Computed values

crystal; space group; theory; result
Zr6CoPd2; P-62m; DFT-r2SCAN; "imaginary part of the dielectric constant due to interband transitions at 0.5 eV 152; imaginary part of the dielectric constant due to interband transitions at 0.75 eV 73; imaginary part of the dielectric constant due to interband transitions at 1 eV 45; imaginary part of the dielectric constant due to interband transitions at 1.25 eV 33; imaginary part of the dielectric constant due to interband transitions at 1.5 eV 30; imaginary part of the dielectric constant due to interband transitions at 2 eV 23"
In2AgHf; P4/mmm, #123; DFT-r2SCAN; "imaginary part of the dielectric constant due to interband transitions at 0.5 eV 22; imaginary part of the dielectric constant due to interband transitions at 0.75 eV 23; imaginary part of the dielectric constant due to interband transitions at 1 eV 28; imaginary part of the dielectric constant due to interband transitions at 1.25 eV 27; imaginary part of the dielectric constant due to interband transitions at 1.5 eV 26; imaginary part of the dielectric constant due to interband transitions at 2 eV 29"
Sn2MoNb4Si; I4/mcm, #140; DFT-r2SCAN; "imaginary part of the dielectric constant due to interband transitions at 0.5 eV 72; imaginary part of the dielectric constant due to interband transitions at 0.75 eV 44; imaginary part of the dielectric constant due to interband transitions at 1 eV 43; imaginary part of the dielectric constant due to interband transitions at 1.25 eV 41; imaginary part of the dielectric constant due to interband transitions at 1.5 eV 32; imaginary part of the dielectric constant due to interband transitions at 2 eV 25"
Zn4Sc5La; P4/mmm, #123; DFT-r2SCAN; "imaginary part of the dielectric constant due to interband transitions at 0.5 eV 37; imaginary part of the dielectric constant due to interband transitions at 0.75 eV 20; imaginary part of the dielectric constant due to interband transitions at 1 eV 23; imaginary part of the dielectric constant due to interband transitions at 1.25 eV 25; imaginary part of the dielectric constant due to interband transitions at 1.5 eV 23; imaginary part of the dielectric constant due to interband transitions at 2 eV 19"
Ta2CAs; R3m, #160; DFT-r2SCAN; "imaginary part of the dielectric constant due to interband transitions at 0.5 eV 25; imaginary part of the dielectric constant due to interband transitions at 0.75 eV 22; imaginary part of the dielectric constant due to interband transitions at 1 eV 20; imaginary part of the dielectric constant due to interband transitions at 1.25 eV 19; imaginary part of the dielectric constant due to interband transitions at 1.5 eV 21; imaginary part of the dielectric constant due to interband transitions at 2 eV 15"
Ra2YbB6O12; R-3; DFT-r2SCAN; "imaginary part of the dielectric constant due to interband transitions at 3 eV 0.30; imaginary part of the dielectric constant due to interband transitions at 5 eV 0.07"
Bi3Au8Sr; P3m1, #156; DFT-r2SCAN; "imaginary part of the dielectric constant due to interband transitions at 3 eV 14; imaginary part of the dielectric constant due to interband transitions at 5 eV 6.1"
InCu3Ca4; Pmm2, #25; DFT-r2SCAN; "imaginary part of the dielectric constant due to interband transitions at 3 eV 4.5; imaginary part of the dielectric constant due to interband transitions at 5 eV 3.1"
AgZnGa5; C2/c; DFT-r2SCAN; "imaginary part of the dielectric constant due to interband transitions at 0.5 eV 215; imaginary part of the dielectric constant due to interband transitions at 0.75 eV 146; imaginary part of the dielectric constant due to interband transitions at 1 eV 100; imaginary part of the dielectric constant due to interband transitions at 1.25 eV 71; imaginary part of the dielectric constant due to interband transitions at 1.5 eV 53; imaginary part of the dielectric constant due to interband transitions at 2 eV 29"
FeNiCu; Imm2; DFT-r2SCAN; "imaginary part of the dielectric constant due to interband transitions at 3 eV 14; imaginary part of the dielectric constant due to interband transitions at 5 eV 6.0"
Sn2In2Ag5; P-1, #2; DFT-r2SCAN; "imaginary part of the dielectric constant due to interband transitions at 3 eV 8.0; imaginary part of the dielectric constant due to interband transitions at 5 eV 3.0"
Hf2BSe; R-3m, #166; DFT-r2SCAN; "imaginary part of the dielectric constant due to interband transitions at 3 eV 12; imaginary part of the dielectric constant due to interband transitions at 5 eV 9.4"